DFT results

[r2SCAN] Ca1 Sr1 Zn1 [P4/nmm]: B0 = 22 GPa
[r2SCAN] Al2 C1 N1 Nb4 [P3̄m1]: (ρλ)_max (worst transport axis) = 81.1 ×10⁻¹⁶ Ω m²
[r2SCAN] Co3 Mg2 Sn1 [R3̄m]: stiffness coefficient c11 = 191 GPa, stiffness coefficient c12 = 68.0 GPa, stiffness coefficient c13 = 52.2 GPa, stiffness coefficient c33 = 208 GPa, stiffness coefficient c44 = 55.1 GPa, stiffness coefficient c14 = 9.8 GPa
[r2SCAN] Al12 Ca2 Cu7 [P3̄]: L* (CIELAB colour) = 85, CIELAB red-green coordinate a* = -1, b* coordinate in CIELAB colour space = 0.00, C*ab = 1
[r2SCAN+rVV10] Ag1 Au1 Ga2 Te4 [I4̄]: hole effective mass in the ab plane = 0.43 m_e, m*h,∥c = 0.19 m_e
[r2SCAN] N3 Nb1 Ti2 [Immm]: stiffness coefficient c11 = 535 GPa, stiffness coefficient c12 = 129 GPa, stiffness coefficient c13 = 244 GPa, stiffness coefficient c22 = 658 GPa, stiffness coefficient c23 = 141 GPa, stiffness coefficient c33 = 533 GPa
[r2SCAN+rVV10] C7H14Br2O3 [Pmn21]: stiffness coefficient c44 = 3.5 GPa, stiffness coefficient c55 = 6.8 GPa, stiffness coefficient c66 = 2.2 GPa
[r2SCAN] Al6 Hf2 Si1 [C2/m]: hyperbolic bandwidth = 0.00 eV, average interband contribution to Im(ε) in the 800–2500 nm range = 54
[r2SCAN] Al2 Ge2 O8 Sr1 [C2/c]: formation energy from the elements = -2.67 eV atom⁻¹
[r2SCAN] Al4 Au3 La2 Si1 [P4̄m2]: density of states at the Fermi energy including spin-orbit interaction = 0.37 per eV per atom
[r2SCAN] Cu1 O1 Sm1 Te1 [P4/nmm]: first-neighbor distance r(Sm–O) = 2.32 Å, first-neighbor distance r(Cu–Te) = 2.65 Å
[r2SCAN+rVV10] ordered TlI₀.₂₅Br₀.₇₅ [Cmmm]: mean atomic volume = 37.5 A^3/atom